Simulation summary

With SevenNet-l3i5 (machine-learned potential), we obtain for Hf2TiZr6Ag3 intermetallic in Cmmm, no. 65 ((001)-plane biaxial strain: +1.5%) a V/N of 21.3 Å³/atom. With PET-OMat-S (machine-learned potential), we obtain for HfNb2Rh6Zn3 in Immm a V/N of 15.2 Å³/atom.